Computed values

Within DFT-r2SCAN, Ba2CdGa2O6 (C2/m, No. 12) is found to have an average distance from the Ga site to its 3 nearest neighbors of 1.774 Å.